Computed values

Q: What does hybrid DFT (HSE06) give for SnNiSbO₆ (C2/c, monoclinic)?
A: The computed band gap is 1.5 eV.

Task: estimate the hybrid DFT (HSE06) result for K2NaCu2Br6 (C2/m).
Answer: computed band gap 0.0 eV

Q: What does DFT (r2SCAN) give for In₈Ag₄Ca (I4/mmm, tetragonal)?
A: The computed band gap is 0.0 eV.

Q: What does hybrid DFT (HSE06) give for PuCa₂TlCl₈ (P2/m, monoclinic)?
A: The computed band gap is 3.2 eV.

Task: estimate the hybrid DFT (HSE06) result for NiSrSi₂O₆ (C2/c, monoclinic).
Answer: computed band gap 5.8 eV

Task: estimate the hybrid DFT (HSE06) result for LaZnZr2N4 (Cmcm).
Answer: computed band gap 0.0 eV

Q: What does hybrid DFT (HSE06) give for C₇H₄EuO₅P (Pna2₁, orthorhombic)?
A: The computed band gap is 2.1 eV.

Task: estimate the DFT (r2SCAN) result for Fe₄ScGe₆ (Fmm2, orthorhombic).
Answer: computed band gap 0.0 eV

Q: What does hybrid DFT (HSE06) give for La₃N₂Br₃ (Cmcm, orthorhombic)?
A: The computed band gap is 2.1 eV.

Q: What does r2SCAN+rVV10 give for Rb3CeDy3Se8 (R-3m) (remark: 4f levels left out)?
A: The computed band gap is 1.1 eV.

Task: estimate the DFT (r2SCAN) result for Gd3Rh2Cd3 (P-62m).
Answer: computed band gap 0.0 eV

Q: What does hybrid DFT (HSE06) give for TlVW2O8 (P-3m1)?
A: The computed band gap is 3.0 eV.